First-principles data

rev-vdW-DF2 predicts that the transition state for diffusion of H into the Si/Ti-terminated C54-TiSi2(131) surface (axes a < b < c, the most weakly bound atom of an adsorbed layer of 9.5 H atoms/nm² (7 per cell), with the others left on the surface, between its most stable site up to 2.15 Å deep and that 2.15 to 4.3 Å deep) has a H height above the topmost atoms of the clean surface of -3.65 Å, a distance between H and the closest Si atom of 1.69 Å, a distance between H and the closest Ti atom of 1.74 Å, a distance between H and its nearest H neighbour in the adsorbed layer of 5.08 Å and a net Bader charge of H of -0.69 e. rev-vdW-DF2 predicts that substitutional H on one Al site 5.8 Å below the Al-terminated RuAl(100) surface (vacancy formation included, H at the side of the vacancy) has a H height above the topmost atoms of the clean surface of -5.81 Å, a distance of H from the ideal lattice position of 1.12 Å, a distance between H and the closest Ru atom of 1.79 Å, a distance between H and the closest Al atom of 2.15 Å, a net Bader charge of H of -0.17 e and a maximum displacement of the host atoms of 0.11 Å. rev-vdW-DF2 gives subsurface hydrogen occupying an interstitial position in Mo(100) (weakest-bound of 8 H_ads per cell (10.1 nm⁻²) taken to its lowest-energy site with depth between 2.15 and 4.3 Å, the rest remaining H_ads) a H height above the topmost atoms of the clean surface of -4.58 Å, a distance between H and the closest Mo atom of 1.84 Å, a distance between H and its nearest H neighbour in the adsorbed layer of 5.69 Å and a net Bader charge of H of -0.48 e. rev-vdW-DF2 gives an adatom of hydrogen on the Ti5Si3(0001) surface terminated by a mixed silicon–titanium layer (adsorbate density 10.4 H nm⁻² (5/cell), lowest-energy position of the weakest-bound atom, remaining adsorbates on the surface) a H height above the topmost atoms of the clean surface of 0.96 Å, a distance between H and the closest Si atom of 1.65 Å, a r(H–H) to the nearest neighbouring H atom of 1.90 Å, a distance between H and the closest Ti atom of 2.08 Å, a distance between H and its nearest H neighbour in the adsorbed layer of 1.90 Å and a net Bader charge of H of -0.60 e.